Calculated properties

formula & case & theory & remark & vertical level above valence band of GaN (charge -2 to -3) [eV] & relaxation energy after the vertical transition (charge -2 to -3) [eV] & vertical level above valence band of GaN (charge -3 to -2) [eV] & relaxation energy after the vertical transition (charge -3 to -2) [eV] & mass-weighted displacement ΔQ between the charge states (-2/-3) [amu^½ Å] \\
\hline
a Ga vacancy near the interface of pseudomorphic Al0.5Ga0.5N on GaN(0001) & 1.0 Å into the GaN from interface 1, the Ga face, (0001), of GaN against Al0.5Ga0.5N, at a site bonded to 4 N & HSE06 & one site in one model; this method missed its lab check & 2.92 & 0.70 & 1.68 & 0.54 & 1.8 \\